Relaxed structures from a DFT study of Al(CH3)2Cl2 adsorbed on Al-terminated D023-ZrAl3(110)

They can include metastable forms and reference structures, such as a clean host or a free molecule. Learned potentials proposed many of the starting structures, and made any amorphous part.

A slab (Al67C2Cl2H6Zr18), relaxed in rev-vdW-DF2 with the first 48 atoms held:
95
Lattice="12.1265 0 0 -0.2084 12.1247 0 0 0 27.5" pbc="T T F"
Al 6.063 0 6
Al 0.993 1.01 6
Al 8.05 2.021 6
Al 2.979 3.031 6
Al 10.036 4.042 6
Al 4.966 5.052 6
Al -0.104 6.062 6
Al 6.952 7.073 6
Al 1.882 8.083 6
Al 8.938 9.094 6
Al 3.869 10.104 6
Al 10.925 11.114 6
Al 3.529 0.505 7.417
Zr 10.662 1.439 7.417
Zr 5.437 2.602 7.417
Al 0.444 3.537 7.417
Al 7.502 4.546 7.417
Zr 2.508 5.481 7.417
Zr 9.41 6.644 7.417
Al 4.416 7.579 7.417
Al 11.474 8.588 7.417
Zr 6.481 9.523 7.417
Zr 1.256 10.685 7.417
Al 8.389 11.62 7.417
Al 6.063 0 8.834
Al 0.993 1.01 8.834
Al 8.05 2.021 8.834
Al 2.979 3.031 8.834
Al 10.036 4.042 8.834
Al 4.966 5.052 8.834
Al -0.104 6.062 8.834
Al 6.952 7.073 8.834
Al 1.882 8.083 8.834
Al 8.938 9.094 8.834
Al 3.869 10.104 8.834
Al 10.925 11.114 8.834
Zr 3.451 0.581 10.25
Al 10.584 1.516 10.25
Al 5.515 2.525 10.25
Zr 0.522 3.46 10.25
Zr 7.423 4.623 10.25
Al 2.43 5.558 10.25
Al 9.488 6.567 10.25
Zr 4.495 7.502 10.25
Zr 11.396 8.665 10.25
Al 6.403 9.599 10.25
Al 1.334 10.608 10.25
Zr 8.467 11.543 10.25
Al 6.066 0.002 11.586
Al 8.05 2.02 11.586
Al 10.033 4.04 11.581
Al -0.103 6.066 11.581
Al 1.883 8.083 11.586
Al 3.867 10.101 11.586
Al 1.001 1.018 11.708
Al 2.973 3.023 11.708
Al 4.978 5.066 11.709
Al 6.939 7.061 11.719
Al 8.95 9.107 11.719
Al 10.911 11.102 11.709
Zr 10.659 1.439 13.048
Zr 5.443 2.604 13.042
Zr 2.509 5.484 13.048
Zr 9.424 6.63 13.041
Zr 6.466 9.537 13.043
Zr 1.254 10.679 13.041
Al 7.448 4.607 13.41
Al 4.474 7.529 13.407
Al 11.412 8.64 13.41
Al 8.44 11.563 13.407
Al 3.416 0.615 13.48
Al 0.562 3.421 13.509
Al 6.047 0.011 14.234
Al 8.049 2.022 14.235
Al 10.05 4.034 14.226
Al -0.096 6.048 14.226
Al 1.881 8.083 14.235
Al 3.857 10.12 14.234
Al 4.997 5.088 14.5
Al 6.947 7.07 14.525
Al 8.942 9.099 14.525
Al 10.89 11.082 14.5
Al 0.948 0.949 14.66
Al 3.039 3.078 14.66
H -0.034 4.016 16.534
Cl 0.946 0.653 17.036
Cl 3.328 3.097 17.038
C 0.026 3.932 17.633
H 11.149 3.655 17.997
H 0.258 4.935 18.028
Al 1.374 2.618 18.162
H 2.692 1.4 20.007
C 1.87 2.131 19.985
H 1.018 1.688 20.524
H 2.195 3.013 20.559

A slab (Al67C2Cl2H6Zr18), relaxed in rev-vdW-DF2 with the first 48 atoms held:
95
Lattice="12.1265 0 0 -0.2084 12.1247 0 0 0 27.5" pbc="T T F"
Al 6.063 0 6
Al 0.993 1.01 6
Al 8.05 2.021 6
Al 2.979 3.031 6
Al 10.036 4.042 6
Al 4.966 5.052 6
Al -0.104 6.062 6
Al 6.952 7.073 6
Al 1.882 8.083 6
Al 8.938 9.094 6
Al 3.869 10.104 6
Al 10.925 11.114 6
Al 3.529 0.505 7.417
Zr 10.662 1.439 7.417
Zr 5.437 2.602 7.417
Al 0.444 3.537 7.417
Al 7.502 4.546 7.417
Zr 2.508 5.481 7.417
Zr 9.41 6.644 7.417
Al 4.416 7.579 7.417
Al 11.474 8.588 7.417
Zr 6.481 9.523 7.417
Zr 1.256 10.685 7.417
Al 8.389 11.62 7.417
Al 6.063 0 8.834
Al 0.993 1.01 8.834
Al 8.05 2.021 8.834
Al 2.979 3.031 8.834
Al 10.036 4.042 8.834
Al 4.966 5.052 8.834
Al -0.104 6.062 8.834
Al 6.952 7.073 8.834
Al 1.882 8.083 8.834
Al 8.938 9.094 8.834
Al 3.869 10.104 8.834
Al 10.925 11.114 8.834
Zr 3.451 0.581 10.25
Al 10.584 1.516 10.25
Al 5.515 2.525 10.25
Zr 0.522 3.46 10.25
Zr 7.423 4.623 10.25
Al 2.43 5.558 10.25
Al 9.488 6.567 10.25
Zr 4.495 7.502 10.25
Zr 11.396 8.665 10.25
Al 6.403 9.599 10.25
Al 1.334 10.608 10.25
Zr 8.467 11.543 10.25
Al 6.063 0.004 11.581
Al 8.046 2.021 11.581
Al 10.036 4.042 11.585
Al -0.101 6.063 11.586
Al 1.881 8.079 11.586
Al 3.868 10.104 11.585
Al 0.991 1.008 11.69
Al 2.967 3.019 11.707
Al 4.978 5.064 11.707
Al 6.955 7.075 11.69
Al 8.957 9.112 11.721
Al 10.907 11.095 11.721
Zr 10.64 1.448 13.04
Zr 2.511 5.479 13.043
Zr 9.432 6.634 13.041
Zr 6.472 9.544 13.04
Zr 1.266 10.663 13.041
Zr 5.431 2.608 13.052
Al 3.443 0.591 13.444
Al 0.531 3.455 13.433
Al 7.413 4.63 13.443
Al 4.5 7.492 13.434
Al 11.42 8.641 13.417
Al 8.446 11.564 13.423
Al 6.05 0.013 14.228
Al 8.036 2.033 14.228
Al 10.036 4.041 14.232
Al -0.086 6.047 14.236
Al 1.898 8.065 14.236
Al 3.869 10.104 14.232
Al 0.953 0.971 14.465
Al 6.991 7.113 14.465
Al 8.958 9.111 14.538
Al 10.908 11.095 14.537
Al 2.982 3.039 14.625
Al 4.959 5.048 14.625
H 6.043 1.971 16.733
Cl 2.634 2.889 16.992
Cl 5.113 5.386 16.994
C 5.903 2.116 17.817
H 5.623 1.142 18.25
H 6.879 2.401 18.244
Al 4.543 3.472 18.172
H 3.15 4.864 19.829
C 3.925 4.088 19.917
H 3.501 3.259 20.505
H 4.755 4.513 20.505

A slab (Al67C2Cl2H6Zr18), relaxed in rev-vdW-DF2 with the first 48 atoms held:
95
Lattice="12.1265 0 0 -0.2084 12.1247 0 0 0 27.5" pbc="T T F"
Al 6.063 0 6
Al 0.993 1.01 6
Al 8.05 2.021 6
Al 2.979 3.031 6
Al 10.036 4.042 6
Al 4.966 5.052 6
Al -0.104 6.062 6
Al 6.952 7.073 6
Al 1.882 8.083 6
Al 8.938 9.094 6
Al 3.869 10.104 6
Al 10.925 11.114 6
Al 3.529 0.505 7.417
Zr 10.662 1.439 7.417
Zr 5.437 2.602 7.417
Al 0.444 3.537 7.417
Al 7.502 4.546 7.417
Zr 2.508 5.481 7.417
Zr 9.41 6.644 7.417
Al 4.416 7.579 7.417
Al 11.474 8.588 7.417
Zr 6.481 9.523 7.417
Zr 1.256 10.685 7.417
Al 8.389 11.62 7.417
Al 6.063 0 8.834
Al 0.993 1.01 8.834
Al 8.05 2.021 8.834
Al 2.979 3.031 8.834
Al 10.036 4.042 8.834
Al 4.966 5.052 8.834
Al -0.104 6.062 8.834
Al 6.952 7.073 8.834
Al 1.882 8.083 8.834
Al 8.938 9.094 8.834
Al 3.869 10.104 8.834
Al 10.925 11.114 8.834
Zr 3.451 0.581 10.25
Al 10.584 1.516 10.25
Al 5.515 2.525 10.25
Zr 0.522 3.46 10.25
Zr 7.423 4.623 10.25
Al 2.43 5.558 10.25
Al 9.488 6.567 10.25
Zr 4.495 7.502 10.25
Zr 11.396 8.665 10.25
Al 6.403 9.599 10.25
Al 1.334 10.608 10.25
Zr 8.467 11.543 10.25
Al 8.05 2.021 11.585
Al 10.037 4.045 11.586
Al 12.019 6.062 11.586
Al 1.882 8.083 11.585
Al 3.872 10.103 11.581
Al 5.855 12.121 11.581
Al 1.011 1.03 11.721
Al 2.961 3.013 11.721
Al 4.963 5.05 11.69
Al 6.94 7.061 11.707
Al 8.951 9.106 11.707
Al 10.927 11.117 11.69
Zr 10.652 1.462 13.041
Zr 5.446 2.58 13.04
Zr 2.486 5.491 13.041
Zr 9.408 6.646 13.042
Zr 1.279 10.677 13.04
Zr 6.488 9.516 13.052
Al 3.472 0.561 13.422
Al 0.498 3.484 13.417
Al 7.418 4.632 13.434
Al 4.505 7.495 13.443
Al 11.388 8.67 13.432
Al 8.475 11.533 13.444
Al 8.049 2.021 14.232
Al 10.021 4.06 14.236
Al 12.004 6.077 14.236
Al 1.882 8.084 14.232
Al 3.882 10.091 14.228
Al 5.868 12.112 14.228
Al 1.01 1.03 14.537
Al 2.96 3.014 14.538
Al 4.928 5.012 14.465
Al 10.965 11.153 14.464
Al 6.96 7.077 14.625
Al 8.936 9.086 14.624
H 5.877 10.149 16.739
Cl 6.808 6.738 16.993
Cl 9.287 9.236 16.99
C 6.021 10.005 17.822
Al 7.382 8.649 18.173
H 5.046 9.72 18.252
H 6.302 10.979 18.254
H 8.788 7.258 19.82
C 8.008 8.029 19.914
H 7.184 7.597 20.503
H 8.431 8.858 20.504
